First-principles data

crystal & space group & method & result \\
\hline
Mo₃Ni₂Pt₄ & C2/m & r²SCAN & interband part of Im ε(ω) at a photon energy of 3 eV 29; interband part of Im ε(ω) at a photon energy of 5 eV 8.7 \\
YTi₂Pd₉ & P4/mmm & r²SCAN & interband part of Im ε(ω) at a photon energy of 0.5 eV 4.8; interband part of Im ε(ω) at a photon energy of 0.75 eV 5.3; interband part of Im ε(ω) at a photon energy of 1 eV 17; interband part of Im ε(ω) at a photon energy of 1.25 eV 27; interband part of Im ε(ω) at a photon energy of 1.5 eV 44; interband part of Im ε(ω) at a photon energy of 2 eV 42 \\
Ti₂AgN & Pmmn & r²SCAN & interband part of Im ε(ω) at a photon energy of 0.5 eV 57; interband part of Im ε(ω) at a photon energy of 0.75 eV 43; interband part of Im ε(ω) at a photon energy of 1 eV 39; interband part of Im ε(ω) at a photon energy of 1.25 eV 31; interband part of Im ε(ω) at a photon energy of 1.5 eV 31; interband part of Im ε(ω) at a photon energy of 2 eV 18 \\
CaCoGa₄ & Pmma & r²SCAN & interband part of Im ε(ω) at a photon energy of 0.5 eV 37; interband part of Im ε(ω) at a photon energy of 0.75 eV 18; interband part of Im ε(ω) at a photon energy of 1 eV 16; interband part of Im ε(ω) at a photon energy of 1.25 eV 22; interband part of Im ε(ω) at a photon energy of 1.5 eV 27; interband part of Im ε(ω) at a photon energy of 2 eV 34 \\
CuAsTe & C2/m & r²SCAN & interband part of Im ε(ω) at a photon energy of 3 eV 9.0; interband part of Im ε(ω) at a photon energy of 5 eV 9.9 \\
ScZrCSe & P-3m1 & r²SCAN & interband part of Im ε(ω) at a photon energy of 3 eV 9.5; interband part of Im ε(ω) at a photon energy of 5 eV 9.8 \\
CaSc₄Al₅ & P4/mmm & r²SCAN & interband part of Im ε(ω) at a photon energy of 0.5 eV 31; interband part of Im ε(ω) at a photon energy of 0.75 eV 17; interband part of Im ε(ω) at a photon energy of 1 eV 23; interband part of Im ε(ω) at a photon energy of 1.25 eV 23; interband part of Im ε(ω) at a photon energy of 1.5 eV 33; interband part of Im ε(ω) at a photon energy of 2 eV 25 \\
SrPd₁₁Si & C2/m & r²SCAN & interband part of Im ε(ω) at a photon energy of 3 eV 12; interband part of Im ε(ω) at a photon energy of 5 eV 4.8 \\
Pa₂ScB₆C₃ & P6/mmm & r²SCAN & interband part of Im ε(ω) at a photon energy of 3 eV 12; interband part of Im ε(ω) at a photon energy of 5 eV 8.4 \\
Pd₅Al₂Ge & Pbam & r²SCAN & interband part of Im ε(ω) at a photon energy of 0.5 eV 100; interband part of Im ε(ω) at a photon energy of 0.75 eV 55; interband part of Im ε(ω) at a photon energy of 1 eV 37; interband part of Im ε(ω) at a photon energy of 1.25 eV 20; interband part of Im ε(ω) at a photon energy of 1.5 eV 14; interband part of Im ε(ω) at a photon energy of 2 eV 15 \\
ZrNiAs & P6₃/mmc & r²SCAN & interband part of Im ε(ω) at a photon energy of 3 eV 15; interband part of Im ε(ω) at a photon energy of 5 eV 12 \\
PdTeS & C2/m & r²SCAN & interband part of Im ε(ω) at a photon energy of 3 eV 8.1; interband part of Im ε(ω) at a photon energy of 5 eV 5.1 \\
MoNi₂Pt₂ & C2/m & r²SCAN & interband part of Im ε(ω) at a photon energy of 0.5 eV 77; interband part of Im ε(ω) at a photon energy of 0.75 eV 60; interband part of Im ε(ω) at a photon energy of 1 eV 57; interband part of Im ε(ω) at a photon energy of 1.25 eV 57; interband part of Im ε(ω) at a photon energy of 1.5 eV 57; interband part of Im ε(ω) at a photon energy of 2 eV 47 \\
Hf₃NiRh₂Ga₂Al & Amm2 & r²SCAN & interband part of Im ε(ω) at a photon energy of 0.5 eV 27; interband part of Im ε(ω) at a photon energy of 0.75 eV 17; interband part of Im ε(ω) at a photon energy of 1 eV 18; interband part of Im ε(ω) at a photon energy of 1.25 eV 33; interband part of Im ε(ω) at a photon energy of 1.5 eV 31; interband part of Im ε(ω) at a photon energy of 2 eV 22 \\
PaAs & Fm-3m & r²SCAN & interband part of Im ε(ω) at a photon energy of 3 eV 23; interband part of Im ε(ω) at a photon energy of 5 eV 7.1 \\
La₃PdPt₂ & R-3c & r²SCAN & interband part of Im ε(ω) at a photon energy of 0.5 eV 29; interband part of Im ε(ω) at a photon energy of 0.75 eV 34; interband part of Im ε(ω) at a photon energy of 1 eV 29; interband part of Im ε(ω) at a photon energy of 1.25 eV 25; interband part of Im ε(ω) at a photon energy of 1.5 eV 19; interband part of Im ε(ω) at a photon energy of 2 eV 10 \\